At the WC level, a (100)-oriented surface of MgZr2Sn (#139) (8.6 Å slab) shows a density of states within about 0.2 eV of the Fermi energy of 0.925 states/eV per atom.
At the DFT-r2SCAN level, a (11-20)-oriented surface of Y2PdSe (#166) (7.9 Å slab) shows a density of states within about 0.2 eV of the Fermi energy of 0.332 states/eV per atom.
At the DFT (LDA) level, a (100)-oriented surface of ZnIn8 (#139) (9.9 Å slab) (remark: doubtful) shows a density of states within about 0.2 eV of the Fermi energy of 0.462 states/eV per atom.
At the DFT-HSE06 level, Ca2IrPdZn (#44) shows a density of states within about 0.2 eV of the Fermi energy of 0.280 states/eV per atom.
According to DFT-HSE06, a (10-10)-oriented surface of Sc3PtGa2Al3 (#189) (5.8 Å slab) has a density of states within about 0.2 eV of the Fermi energy of 0.949 states/eV per atom.
According to DFT-r2SCAN, a (11-20)-oriented surface of CoAu3Al6 (#156) (8.5 Å slab) has a density of states within about 0.2 eV of the Fermi energy of 0.289 states/eV per atom.
At the HSE12 level, a (10-10)-oriented surface of Sc2Ni3Si (#194) (8.6 Å slab) shows a density of states within about 0.2 eV of the Fermi energy of 0.436 states/eV per atom.
At the vdW-DF level, a (001) slab of NbIr (around 10 angstroms thick, outermost niobium swapped out for vanadium) shows a density of states within about 0.2 eV of the Fermi energy of 1.072 states/eV per atom.
At the r2SCAN+rVV10 level, Sc5Pd4Zn (P4/mmm) shows a density of states within about 0.2 eV of the Fermi energy of 0.643 states/eV per atom.
At the DFT-PBEsol level, a (11-20)-oriented surface of LaPt4CuGa2 (#166) (10.6 Å slab) shows a density of states within about 0.2 eV of the Fermi energy of 0.436 states/eV per atom.
According to DFT-HSE06, a (100) slab of Rh2AgSn2 (roughly 11 angstroms thick, using the ordered phase's crystallographic axes, outermost rhodium atoms replaced by palladium) has a density of states within about 0.2 eV of the Fermi energy of 0.360 states/eV per atom.
According to mBEEF, HfTiCu3 (#129) has a density of states within about 0.2 eV of the Fermi energy of 0.479 states/eV per atom.